We ran GGA-PBE on InTiO3 (Pm-3m) and found that its density of states within about 0.2 eV of the Fermi level is 0.275 states/eV per atom.
We ran PET-OMat-S (machine-learned potential) on AlInPt (F-43m) (under biaxial strain of +1.2% in the (001) plane) (remark: without LO-TO splitting) and found that its highest zone-center phonon frequency is 209 cm⁻¹.
When Sn2SrBa3O8 (Amm2) is calculated with rigid-ion Morse (force field) (remark: without LO-TO splitting), the highest zone-center phonon frequency is 818 cm⁻¹.
We ran r²SCAN on YSc5N6 (Pmmm) and found that its hole mass (harmonic mean over directions) is 0.350 m_e.